Task: estimate the r²SCAN result for La4Te3SeCl4 (space group Fmm2) (remark: doubtful: it includes the strain energy of another functional's geometry).
Answer: LaSeCl–LaTeCl mixing energy (Pmmn endmembers as reference) 9.041 meV atom⁻¹